Crystal  Symmetry  System  Functional  Volume [Å³ per atom]
In2ZnPdIr2Nb3  Amm2  -  r2SCAN  17
strontium aluminum niobate  P4/mmm  P4/mmm-type order, 33% pairs of dissimilar atoms  PBEsol  12
Ta-Nb-Ru-Co compound Ta3NbRu3Co  Amm2  -  PBEsol  15
scandium indium oxide Sc2InO  R-3m  under 1.5 GPa pressure  PBEsol  16
calcium hafnium sulfide Ca2HfS4  Pbam  -  r2SCAN  23
Pb2CdBeSe4  P3m1  -  PBEsol  29
monoclinic AlNbO4  C2/m  +1.5% uniaxial strain along [010]  r2SCAN  12
ScHSSe  Cmc21  (010)-plane biaxial strain: +2%  PET-MAD-S 1.6+D3(BJ) (machine-learned potential)  22
AuKPSe3  C2/m  ε_[100] = +1.2%, uniaxial  HSE06  29
CaSbO3  R-3  -  PBEsol  14
Hf-Pt-Co-Al compound Hf3Pt2CoAl3  P-62m  -  SevenNet-l3i5 (machine-learned potential)  17
zirconium oxide ZrO5  Cmcm  -  rev-vdW-DF2  13
ZrSi5C3Ge3  P3m1  -  PBEsol  15
Al4InSb4As  I-4  -  r2SCAN  29
Y2GeC  P63/mmc  -  HSE06  21
barium cadmium tin oxide Ba2CdSn2O7  I4/mmm  under 10 GPa pressure  GAM  14